compound; space group; theory; E_f [eV atom⁻¹]
Al2Ni6Tb3; Im-3m; DFT-PBE; -0.6
TiCuLa2S6; Fm-3m; SevenNet-0 (machine-learned potential); -1.3